Computed values

Within r²SCAN, KU3O9 (P6/mmm) is found to have a specific capacity Q at full Li insertion of 30 mAh/g.